DFT results

diffusion of the Al self-interstitial along the coincidence interface of RuAl(110) with Ti-terminated TiN(111), matched at 13:21 surface cells, rotated by 11.3°, TiN strained by 1.7% and -1.2% / DFT (PBEsol) (remark: the same calculation in r2SCAN missed its lab check; an idealized interface; the defect's lowest form includes an antisite, and might come apart) / segregation energy relative to the same defect in bulk RuAl (negative = favourable) -1.96 eV
diffusion of the Ru self-interstitial along the Σ9 (221)[1-10] symmetric tilt grain boundary in CsCl-type RuAl / RPBE (remark: not checked against measurements) / segregation energy relative to the same defect in bulk RuAl (negative = favourable) -3.88 eV